Calculations on SrMgGe [#62] with r²SCAN yield a density of states effective mass for electrons of 0.52 m_0, a NC (300 K) of 9.4e+18 cm⁻³, an E_CB2 − E_CB1 of 0.13 eV, an effective mass (holes) of 0.44 m_0, a density of states effective mass of holes of 0.74 m_0 and a NV (300 K) of 1.6e+19 cm⁻³.
Calculations on K3Er3NpS8 [#166] with r²SCAN+rVV10 yield a density of states effective mass for electrons of 7.5 m_0, a NC (300 K) of 5.2e+20 cm⁻³, an energy separation to the next conduction band of the same spin of 0.04 eV, an effective mass (holes) of 9.3 m_0, a density of states effective mass of holes of 6.7 m_0 and a NV (300 K) of 4.4e+20 cm⁻³.
Calculations on SnCl2F2 [#2] with r²SCAN+rVV10 yield a density of states effective mass for electrons of 0.75 m_0, a NC (300 K) of 1.6e+19 cm⁻³, an E_CB2 − E_CB1 of 1.53 eV, an effective mass (holes) of 2.4 m_0, a density of states effective mass of holes of 6.8 m_0 and a NV (300 K) of 4.5e+20 cm⁻³.
With r²SCAN+rVV10, we obtain for Cs2NaTlCl4 [#10] a density of states effective mass for electrons of 0.70 m_0, a NC (300 K) of 1.5e+19 cm⁻³, an E_CB2 − E_CB1 of 0.97 eV, an effective mass (holes) of 1.8 m_0, a density of states effective mass of holes of 1.8 m_0 and a NV (300 K) of 6.2e+19 cm⁻³.
Calculations on CsScVF6 [Imma] with r²SCAN+U yield a density of states effective mass for electrons of 6.9 m_0, a NC (300 K) of 4.5e+20 cm⁻³, an energy separation to the next conduction band of the same spin of 0.04 eV, an E_CBM(opposite spin) − E_CBM of 0.05 eV, an effective mass (holes) of 6.2 m_0 and a density of states effective mass of holes of 4.9 m_0.
Calculations on Li2TlPSe4 [#121] with r²SCAN+rVV10 yield a density of states effective mass for electrons of 1.3 m_0, a NC (300 K) of 3.7e+19 cm⁻³, an E_CB2 − E_CB1 of 1.13 eV, an effective mass (holes) of 0.51 m_0, a density of states effective mass of holes of 2.4 m_0 and a NV (300 K) of 9.5e+19 cm⁻³.
Calculations on Ba2CoRuO6 [#8] with r²SCAN+U yield a density of states effective mass for electrons of 2.0 m_0, a NC (300 K) of 7.1e+19 cm⁻³, an energy separation to the next conduction band of the same spin of 0.32 eV, an E_CBM(opposite spin) − E_CBM of 0.17 eV, an effective mass (holes) of 8.3 m_0 and a density of states effective mass of holes of 7.9 m_0.
Calculations on Fe3Cr2V(PO4)6 [#1] with r²SCAN+U yield a density of states effective mass for electrons of 8.5 m_0, a NC (300 K) of 6.3e+20 cm⁻³, an energy separation to the next conduction band of the same spin of 0.00 eV, an E_CBM(opposite spin) − E_CBM of 0.01 eV, a density of states effective mass of holes of 16 m_0 and a NV (300 K) of 1.6e+21 cm⁻³.
With r²SCAN+rVV10, we obtain for C12H10ClF3O3 [#2] a density of states effective mass for electrons of 14 m_0, a NC (300 K) of 1.3e+21 cm⁻³, an E_CB2 − E_CB1 of 0.19 eV, an effective mass (holes) of 30 m_0, a density of states effective mass of holes of 15 m_0 and a NV (300 K) of 1.5e+21 cm⁻³.
Calculations on Rb2CuCl2F4 [#139] with r²SCAN yield a density of states effective mass for electrons of 3.8 m_0, a NC (300 K) of 1.8e+20 cm⁻³, an energy separation to the next conduction band of the same spin of 0.68 eV, a density of states effective mass of holes of 29 m_0, a NV (300 K) of 4e+21 cm⁻³ and an energy separation to the next valence band of the same spin of 0.89 eV.
With r²SCAN, we obtain for ZnHfN2 [#156] a density of states effective mass for electrons of 7.4 m_0, a NC (300 K) of 5.1e+20 cm⁻³, an E_CB2 − E_CB1 of 1.73 eV, an effective mass (holes) of 0.58 m_0, a density of states effective mass of holes of 1.2 m_0 and a NV (300 K) of 3.2e+19 cm⁻³.
With r²SCAN, we obtain for GdBe2B4O8(BO3) [#33] a density of states effective mass for electrons of 47 m_0, a NC (300 K) of 8e+21 cm⁻³, an energy separation to the next conduction band of the same spin of 0.00 eV, an E_CBM(opposite spin) − E_CBM of 1.12 eV, an effective mass (holes) of 8.1 m_0 and a density of states effective mass of holes of 10 m_0.
With r²SCAN, we obtain for Ag2ZnGeS4 [Pmn21] a density of states effective mass for electrons of 0.20 m_0, a NC (300 K) of 2.2e+18 cm⁻³, an E_CB2 − E_CB1 of 0.84 eV, an effective mass (holes) of 0.93 m_0, a density of states effective mass of holes of 1.5 m_0 and a NV (300 K) of 4.5e+19 cm⁻³.
With r²SCAN, we obtain for stronalsite (Na2SrAl4Si4O16) a density of states effective mass for electrons of 0.48 m_0, a NC (300 K) of 8.4e+18 cm⁻³, an E_CB2 − E_CB1 of 1.91 eV, an effective mass (holes) of 9.2 m_0, a density of states effective mass of holes of 7.2 m_0 and a NV (300 K) of 4.8e+20 cm⁻³.
Calculations on TlBrO4 [#62] with r²SCAN yield a density of states effective mass for electrons of 2.4 m_0, a NC (300 K) of 9.4e+19 cm⁻³, an E_CB2 − E_CB1 of 0.00 eV, an effective mass (holes) of 1.7 m_0, a density of states effective mass of holes of 3.0 m_0 and a NV (300 K) of 1.3e+20 cm⁻³.
Calculations on Ni2V3W(PO4)6 [#1] with r²SCAN+U yield a density of states effective mass for electrons of 14 m_0, a NC (300 K) of 1.3e+21 cm⁻³, an energy separation to the next conduction band of the same spin of 0.00 eV, an E_CBM(opposite spin) − E_CBM of 0.11 eV, an effective mass (holes) of 19 m_0 and a density of states effective mass of holes of 8.1 m_0.
With r²SCAN+rVV10, we obtain for CsAgTe [P-6m2] a density of states effective mass for electrons of 0.15 m_0, a NC (300 K) of 1.5e+18 cm⁻³, an E_CB2 − E_CB1 of 1.35 eV, an effective mass (holes) of 0.41 m_0, a density of states effective mass of holes of 1.2 m_0 and a NV (300 K) of 3.1e+19 cm⁻³.
Calculations on Rb2BaCd2Se4 [#12] with r²SCAN+rVV10 yield a density of states effective mass for electrons of 0.25 m_0, a NC (300 K) of 3.2e+18 cm⁻³, an E_CB2 − E_CB1 of 0.89 eV, an effective mass (holes) of 1.2 m_0, a density of states effective mass of holes of 3.4 m_0 and a NV (300 K) of 1.6e+20 cm⁻³.
With r²SCAN+rVV10, we obtain for Rb2YbMgSb2 [#115] a density of states effective mass for electrons of 0.36 m_0, a NC (300 K) of 5.4e+18 cm⁻³, an E_CB2 − E_CB1 of 0.31 eV and a splitting of the top two valence bands of 0.00 eV.
Calculations on K2MgSi4O10 [#2] with r²SCAN yield a density of states effective mass for electrons of 0.51 m_0, a NC (300 K) of 9.2e+18 cm⁻³, an E_CB2 − E_CB1 of 1.68 eV, an effective mass (holes) of 18 m_0, a density of states effective mass of holes of 13 m_0 and a NV (300 K) of 1.2e+21 cm⁻³.
Calculations on K4AcPu3O12 [#139] with r²SCAN yield a density of states effective mass for electrons of 5.4 m_0, a NC (300 K) of 3.2e+20 cm⁻³, an energy separation to the next conduction band of the same spin of 0.08 eV, an E_CBM(opposite spin) − E_CBM of 0.15 eV, an effective mass (holes) of 3.9 m_0 and a density of states effective mass of holes of 5.0 m_0.
With r²SCAN+U+rVV10, we obtain for W2NCl8 [#2] a density of states effective mass for electrons of 6.0 m_0, a NC (300 K) of 3.7e+20 cm⁻³, an energy separation to the next conduction band of the same spin of 0.30 eV, an E_CBM(opposite spin) − E_CBM of 0.45 eV, an effective mass (holes) of 3.7 m_0 and a density of states effective mass of holes of 3.9 m_0.
With r²SCAN+rVV10, we obtain for TeO2 [#15] a density of states effective mass for electrons of 1.0 m_0, a NC (300 K) of 2.6e+19 cm⁻³, an E_CB2 − E_CB1 of 0.09 eV, an effective mass (holes) of 1.1 m_0, a density of states effective mass of holes of 1.3 m_0 and a NV (300 K) of 3.8e+19 cm⁻³.
Calculations on Ca2ZnBiAs [#11] with r²SCAN+rVV10 yield a density of states effective mass for electrons of 2.0 m_0, a NC (300 K) of 7.2e+19 cm⁻³, an E_CB2 − E_CB1 of 0.00 eV, an effective mass (holes) of 0.14 m_0, a density of states effective mass of holes of 0.26 m_0 and a NV (300 K) of 3.2e+18 cm⁻³.
With r²SCAN+rVV10, we obtain for CsTl2ZnBr5 [#140] a density of states effective mass for electrons of 0.95 m_0, a NC (300 K) of 2.3e+19 cm⁻³, an E_CB2 − E_CB1 of 0.04 eV, an effective mass (holes) of 1.6 m_0, a density of states effective mass of holes of 5.6 m_0 and a NV (300 K) of 3.3e+20 cm⁻³.
With r²SCAN, we obtain for MgAl2O4 spinel a density of states effective mass for electrons of 0.40 m_0, a NC (300 K) of 6.2e+18 cm⁻³, an E_CB2 − E_CB1 of 2.79 eV, an effective mass (holes) of 3.7 m_0, a density of states effective mass of holes of 16 m_0 and a NV (300 K) of 1.6e+21 cm⁻³.
With r²SCAN, we obtain for Tl4Si5O12 [#15] a density of states effective mass for electrons of 1.9 m_0, a NC (300 K) of 6.7e+19 cm⁻³, an E_CB2 − E_CB1 of 0.00 eV, an effective mass (holes) of 4.1 m_0, a density of states effective mass of holes of 6.3 m_0 and a NV (300 K) of 3.9e+20 cm⁻³.
Calculations on KAlF4 [P4/mbm] with r²SCAN yield a density of states effective mass for electrons of 0.54 m_0, a NC (300 K) of 1e+19 cm⁻³, an E_CB2 − E_CB1 of 2.12 eV, an effective mass (holes) of 7.2 m_0, a density of states effective mass of holes of 18 m_0 and a NV (300 K) of 1.8e+21 cm⁻³.
With r²SCAN, we obtain for xonotlite (Ca6Si6O17(OH)2) [#2] a density of states effective mass for electrons of 0.52 m_0, a NC (300 K) of 9.4e+18 cm⁻³, an E_CB2 − E_CB1 of 1.42 eV, an effective mass (holes) of 3.5 m_0, a density of states effective mass of holes of 6.7 m_0 and a NV (300 K) of 4.3e+20 cm⁻³.
With r²SCAN, we obtain for K2CrWN4 [#1] a density of states effective mass for electrons of 1.2 m_0, a NC (300 K) of 3.4e+19 cm⁻³, an energy separation to the next conduction band of the same spin of 0.02 eV, an effective mass (holes) of 1.2 m_0, a density of states effective mass of holes of 2.1 m_0 and a NV (300 K) of 7.6e+19 cm⁻³.
Calculations on Li2NdTmSe4 [#10] with r²SCAN yield a density of states effective mass for electrons of 0.81 m_0, a NC (300 K) of 1.8e+19 cm⁻³, an E_CB2 − E_CB1 of 0.07 eV, an effective mass (holes) of 0.77 m_0, a density of states effective mass of holes of 2.0 m_0 and a NV (300 K) of 7e+19 cm⁻³.
Calculations on ErSc2In3Se6 [C2/m] with r²SCAN+rVV10 yield a density of states effective mass for electrons of 2.5 m_0, a NC (300 K) of 1e+20 cm⁻³, an E_CB2 − E_CB1 of 0.01 eV, an effective mass (holes) of 0.22 m_0, a density of states effective mass of holes of 0.26 m_0 and a NV (300 K) of 3.3e+18 cm⁻³.